At the PBEsol level, orthorhombic TaLaSe4 [Cmc21] shows a volume of 25 Å^3/atom.